Calculated properties

With rev-vdW-DF2, we obtain for Hf substituting for Nb (14-fold site) in Ti2Nb5Mo (I4/mmm) (1 in 20) a density of states within about 0.4 eV of the Fermi level of 1.462 states/eV per atom.